| Crystal | Case | Theory | Remark | Result |
|---|---|---|---|---|
| the reaction Hacac* → acac* + H* on Al-terminated θ-CuAl2(001) | Hacac: acetylacetone (enol), acac: acetylacetonate | harmonic transition-state theory on RPBE//rev-vdW-DF2 | - | log10 k_fwd (s⁻¹) at 200 °C 10.4; log10 k_fwd (s⁻¹) at 300 °C 10.9; log10 k_fwd (s⁻¹) at 400 °C 11.2; reactive sticking coefficient at 300 °C (log10) -2.4 |
| free pair of neutral chromium and mercury atoms | lowest potential curve found, separated-atom asymptote set to zero | scalar-relativistic LDA | not checked against measurements | V(r = 0.7 Å) 749.7 eV; V(r = 0.8 Å) 437.8 eV; V(r = 0.9 Å) 267.0 eV; V(r = 1 Å) 168.1 eV; V(r = 1.1 Å) 108.6 eV; V(r = 1.2 Å) 72.01 eV |
| free pair of neutral nitrogen and bismuth atoms | lowest potential curve found, separated-atom asymptote set to zero | scalar-relativistic r2SCAN | not checked against measurements | V(r = 0.2 Å) 9176.9 eV; V(r = 0.25 Å) 5726.8 eV; V(r = 0.3 Å) 3730.8 eV; V(r = 0.35 Å) 2526.5 eV; V(r = 0.4 Å) 1778.4 eV; V(r = 0.45 Å) 1289.1 eV |
| HF adsorbed on clean Si(100)-p(2×2) with tilted dimers, 6.8 molecules nm⁻² | cell area 1.18 nm² | r2SCAN+rVV10 | a rebuilt layer, which a real surface needn't reach; from a provisional projection | arithmetic mean of the H-Si ICOHP over added H atoms bonded to 1 Si -6.16 eV; average covalent bond order ICOBI between H and Si for newly added H bonded to 1 Si 0.94 |